Computed values

Q: What does PBEsol give for ordered Na2Cd0.5Zn0.5Sn (space group C2/m)?
A: The mean Na-site bond distance (CN = 15) is 3.573 Å.